Calculations on Sr2MgAg (R3m) with HSE yield a density of states within about 0.2 eV of the Fermi energy of 0.617 states/eV per atom and an average electron speed at the Fermi level of 5.893 10⁵ m/s.
With HSEsol, we obtain for fcc calcium (Fm-3m, #225) (uniaxially strained by +1.5% along [111]) a density of states within about 0.2 eV of the Fermi energy of 0.961 states/eV per atom and an average electron speed at the Fermi level of 5.599 10⁵ m/s.
With GGA-PBEsol, we obtain for Pb3Ge2Sn (Imm2, #44) a density of states within about 0.2 eV of the Fermi energy of 0.219 states/eV per atom.
Calculations on WTaRuNi (Pmmm) with optPBE-vdW yield a density of states within about 0.2 eV of the Fermi energy of 0.747 states/eV per atom and an average electron speed at the Fermi level of 4.785 10⁵ m/s.
With HSE, we obtain for BaAgAl2 (R-3m) a density of states within about 0.2 eV of the Fermi energy of 0.635 states/eV per atom and an average electron speed at the Fermi level of 4.795 10⁵ m/s.
Calculations on Zr3Ti3Te4 (Amm2, #38) (uniaxially strained by +2% along [100]) with HSE06+D3(BJ) (remark: doubtful) yield a density of states within about 0.2 eV of the Fermi energy of 0.302 states/eV per atom.
Calculations on NbMo2Cu (P4/mmm) with SOGGA yield a density of states within about 0.2 eV of the Fermi energy of 0.708 states/eV per atom and an average electron speed at the Fermi level of 5.455 10⁵ m/s.
Calculations on L12 titanium trialuminide (Pm-3m, #221) with r²SCAN+rVV10 yield a density of states within about 0.2 eV of the Fermi energy of 0.556 states/eV per atom, an average electron speed at the Fermi level of 5.297 10⁵ m/s, a polarization-averaged intraband plasma energy of 6.060 eV and a bulk resistivity × MFP, directional mean of 9.308 10⁻¹⁶ Ω m².
With AM05, we obtain for Fe7Ga (I4/mmm, #139) ((110) in-plane biaxial strain of +3%, no out-of-plane cell relaxation) a density of states within about 0.2 eV of the Fermi energy of 0.679 states/eV per atom, a spin polarisation near the Fermi level of -36.76 % and a largest atomic spin magnetic moment of 2.496 μ_B.
Calculations on Hf2Nb5 (R-3m, #166) with GGA-PBEsol yield a density of states within about 0.2 eV of the Fermi energy of 1.528 states/eV per atom, a Hill-averaged shear modulus GH of 33.99 GPa, an E_Hill of 95.00 GPa, a single-crystal elastic constant C11 of 199.2 GPa, a single-crystal elastic constant C12 of 141.7 GPa and a single-crystal elastic constant C13 of 128.3 GPa.
With DFT-LDA, we obtain for LaTiPt2Zn (I-4m2, #119) (under biaxial strain of +1.5% in the (100) plane) a density of states within about 0.2 eV of the Fermi energy of 1.066 states/eV per atom.
Calculations on BaRhSnGe2 (I4mm, #107) (in the BaNiSnGe2 lattice) with HSE yield a density of states within about 0.2 eV of the Fermi energy of 0.286 states/eV per atom.
Calculations on MoSi2-type Au2Al ((001) in-plane biaxial strain of +1%, no out-of-plane cell relaxation) with r²SCAN yield a density of states within about 0.2 eV of the Fermi energy of 0.232 states/eV per atom, an average electron speed at the Fermi level of 12.16 10⁵ m/s, an energy relative to the unstrained structure of 3.045 meV atom⁻¹ and a mean biaxial stress (tension positive) of 2.837 GPa.
Calculations on Au2InZn3 (P-4m2) (on the lattice of Au2InAl3) with SOGGA yield a density of states within about 0.2 eV of the Fermi energy of 0.336 states/eV per atom.
With DFT-LDA, we obtain for silver gallium selenide (P3m1, #156) a density of states within about 0.2 eV of the Fermi energy of 0.242 states/eV per atom and an average electron speed at the Fermi level of 2.393 10⁵ m/s.
With AM05, we obtain for TiIrRuGe (I-4m2) a density of states within about 0.2 eV of the Fermi energy of 0.316 states/eV per atom and an average electron speed at the Fermi level of 5.735 10⁵ m/s.
Calculations on Hf2ZrMoSi2 (Fmm2, #42) with r²SCAN+SOC yield a density of states within about 0.2 eV of the Fermi energy of 0.634 states/eV per atom.
With MS-PBEl, we obtain for La2Fe2Al2C (C2/m, #12) a density of states within about 0.2 eV of the Fermi energy of 0.642 states/eV per atom.
With TM, we obtain for HfNb3CN3 (Amm2, #38) a density of states within about 0.2 eV of the Fermi energy of 0.304 states/eV per atom.
With optB88-vdW, we obtain for In2Te (Cmcm, #63) (under biaxial strain of +2% in the (100) plane) a density of states within about 0.2 eV of the Fermi energy of 0.401 states/eV per atom.
Calculations on Ti3Co2Ir3 (P-62m) (-1.2% uniaxial strain along [0001]) with MS-PBEl yield a density of states within about 0.2 eV of the Fermi energy of 0.938 states/eV per atom.
Calculations on RhPd2Sn (P4/mmm, #123) (in the RhNi2Sn lattice) with HSEsol yield a density of states within about 0.2 eV of the Fermi energy of 0.553 states/eV per atom and an average electron speed at the Fermi level of 4.431 10⁵ m/s.
With r²SCAN, we obtain for CaZr2Ir2 (I4/mmm) (-3% biaxial strain in the (001) plane) a density of states within about 0.2 eV of the Fermi energy of 0.630 states/eV per atom, an energy relative to the unstrained structure of 21.59 meV atom⁻¹ and a mean biaxial stress (tension positive) of -5.423 GPa.
With r²SCAN, we obtain for AgAuIn2Bi2 (F222, #22) a density of states within about 0.2 eV of the Fermi energy of 0.378 states/eV per atom.
With GGA-PBEsol, we obtain for La2PdCuGe2 (P-6m2, #187) (uniaxially strained by +0.8% along [1-100]) a density of states within about 0.2 eV of the Fermi energy of 0.678 states/eV per atom, an energy relative to the unstrained structure of 0.493 meV atom⁻¹ and a uniaxial normal stress (compression negative) of 0.790 GPa.
Calculations on Hf3BN2 (Immm, #71) (under biaxial strain of -2.25% in the (001) plane) with WC yield a density of states within about 0.2 eV of the Fermi energy of 0.252 states/eV per atom.
Calculations on CaCoPtO6 (P312, #149) (in the CaIrPtO6 lattice) with r²SCAN yield a density of states within about 0.2 eV of the Fermi energy of 0.474 states/eV per atom and a spin polarisation near the Fermi level of -96.76 %.
With r²SCAN, we obtain for TiP4 (C2/m) a density of states within about 0.2 eV of the Fermi energy of 0.481 states/eV per atom, a polarization-averaged intraband plasma energy of 3.646 eV and a bulk resistivity × MFP, directional mean of 17.95 10⁻¹⁶ Ω m².
Calculations on TaW3 (Immm, #71) with AM05+SOC yield a density of states within about 0.2 eV of the Fermi energy of 0.350 states/eV per atom and an average electron speed at the Fermi level of 7.532 10⁵ m/s.
With HSE, we obtain for MoIrZn (P4mm) a density of states within about 0.2 eV of the Fermi energy of 0.312 states/eV per atom, a Hill-averaged shear modulus GH of 126.2 GPa, an E_Hill of 313.3 GPa, a single-crystal elastic constant C11 of 484.1 GPa, a single-crystal elastic constant C12 of 65.59 GPa and a single-crystal elastic constant C13 of 138.3 GPa.
With GGA-PBEsol, we obtain for YScZr (P3m1) a density of states within about 0.2 eV of the Fermi energy of 1.375 states/eV per atom, an average electron speed at the Fermi level of 2.353 10⁵ m/s, a Hill-averaged shear modulus GH of 29.12 GPa, an E_Hill of 74.95 GPa, a single-crystal elastic constant C11 of 107.4 GPa and a single-crystal elastic constant C12 of 42.40 GPa.
With MS1, we obtain for Pt5Sn (C2/m) a density of states within about 0.2 eV of the Fermi energy of 0.715 states/eV per atom.